Computed values

Sc2TeBr4 (C2)
functional: the learned potential PET-MAD, at its own relaxed structure and not DFT's
volume in a learned potential, at its own relaxed structure: 32.73 Å³ per atom
formation energy in a learned potential, at its own relaxed structures: -1.819 eV per atom
energy above rivals in a learned potential, at its own relaxed structures: 30 meV per atom